First-principles data

With r2SCAN+rVV10, we obtain for a short-circuited Ru(0001)/Hf0.5Zr0.5O2(111)/Ru(0001) capacitor with a polar Pca2_1 film (6 cation planes thick, ordered alloy, hcp Ru strained to fit the film, abrupt single-domain model, polarization counted from cubic fluorite, with W in place of all the outermost cations and 1 O added for each outermost cation at its top interface, polarized toward the top interface, at the interface that the polarization points away from) (remark: not checked against measurements; the film became distorted at an interface) a distance between the film's outermost cation plane and the first electrode plane of 2.87 Å, a buckling of the interfacial electrode plane of 0.14 Å, a QTAIM charge per unit area on the closer half of the electrode of 1.15 e/nm², an average atoms-in-molecules (AIM) charge q(O) of the film's outermost oxygen of -1.25 e and a height of the film's outermost O atom relative to its last cation plane of 0.95 Å.
With r2SCAN+rVV10, we obtain for a short-circuited metal-ferroelectric-metal capacitor of P4mm PbTiO3(001) with SrO-terminated SrRuO3(001) as the metal (13 cation planes thick, ending in TiO2, cubic perovskite SrRuO3 strained to fit the film, abrupt single-domain model, polarity named as it started, at the interface that the polarization points away from) (remark: not checked against measurements; the film lost most of its polarization as it relaxed) a distance between the film's outermost cation plane and the first electrode plane of 1.96 Å, a buckling of the interfacial electrode plane of 0.07 Å, a QTAIM charge per unit area on the closer half of the electrode of 1.52 e/nm², an average atoms-in-molecules (AIM) charge q(O) of the film's outermost oxygen of -1.29 e and a height of the film's outermost O atom relative to its last cation plane of 0.08 Å.